* gas-phase dissociation nBuNH2 → CH3CH2CH2CH2NH + H, parent molecule: butylamine: r2SCAN-D4//ωB97X-D3(BJ) (remark: not checked against measurements) ΔE$_{diss}$(0 K) 3.97 eV
* the gas-phase dissociation MoH2Cl2 → MoH2Cl + Cl: CCSD(T)//ωB97X-D3(BJ) (remark: not checked against measurements) ΔE$_{diss}$(0 K) 3.97 eV
* C$_{5}$F$_{10}$O → (CF$_{3}$)$_{2}$CFC(O)CF$_{2}$ + F (gas phase), parent molecule: perfluoro(3-methyl-2-butanone): ωB97M-V//ωB97X-D3(BJ) (remark: not checked against measurements) ΔE$_{diss}$(0 K) 4.76 eV
* ZnCl(OH)(g) dissociating to ZnCl(g) and OH(g): B2GP-PLYP-D3(BJ)//ωB97X-D3(BJ) (remark: not checked against measurements) ΔE$_{diss}$(0 K) 4.11 eV
* gas-phase dissociation Si(OMe)3(OCH2CF3) → Si(OMe)2(OCH2CF3) + OCH3: B2GP-PLYP-D3(BJ)//ωB97X-D3(BJ) (remark: not checked against measurements) ΔE$_{diss}$(0 K) 5.34 eV
* gas-phase dissociation InCl2(OSiMe3) → InCl2 + OSiMe3: r2SCAN-D4//ωB97X-D3(BJ) (remark: not checked against measurements) ΔE$_{diss}$(0 K) 3.46 eV
* gas-phase dissociation PMe2(SMe) → PMe2 + SMe: B2GP-PLYP-D3(BJ)//ωB97X-D3(BJ) (remark: not checked against measurements) ΔE$_{diss}$(0 K) 2.79 eV
* Be–Br bond in gas-phase BeBr: ωB97M-V//ωB97X-D3(BJ) (remark: not checked against measurements) ΔE$_{diss}$(0 K) 3.02 eV
* the gas-phase dissociation Nb(NtBu)H2 → Nb(NtBu)H + H: PBE0-D3(BJ)//ωB97X-D3(BJ) (remark: not checked against measurements) ΔE$_{diss}$(0 K) 2.83 eV
* the gas-phase dissociation SnH3(NHtBu) → SnH2(NHtBu) + H: r2SCAN-D4//ωB97X-D3(BJ) (remark: not checked against measurements) ΔE$_{diss}$(0 K) 2.86 eV
* gas-phase dissociation AlMe(OAc) → AlMe + OAc: PBE0-D3(BJ)//ωB97X-D3(BJ) (remark: not checked against measurements) ΔE$_{diss}$(0 K) 4.14 eV
* SbI$_{3}$ → SbI$_{2}$ + I (gas phase): CCSD(T)//ωB97X-D3(BJ) (remark: not checked against measurements) ΔE$_{diss}$(0 K) 1.98 eV